Calculations on ScLa3 in Imm2 with PET-OMat-S (machine-learned potential) yield a volume of 34.2 Å³/atom.
With MS2, we obtain for HfWN2 in P-6 a volume of 11.4 Å³/atom.
Calculations on Co3NiSi8 in Pm-3m with PET-OMat-S (machine-learned potential) yield a volume of 12.8 Å³/atom.
With rigid-ion Morse (force field), we obtain for SnGe3O8 in C2/m a volume of 10.0 Å³/atom.
With MACE-MPA-0 (machine-learned potential), we obtain for Ta2Sc5LuO14 in C2 a volume of 12.0 Å³/atom.
Calculations on Cd4HgTe5 in R3m with MACE-MPA-0 (machine-learned potential) yield a volume of 36.9 Å³/atom.
With SevenNet-l3i5 (machine-learned potential), we obtain for CoIrGeSi in P21 a volume of 13.4 Å³/atom.
With r2SCAN+D3(BJ), we obtain for PbSnBa4O8 in Cmmm a volume of 17.0 Å³/atom.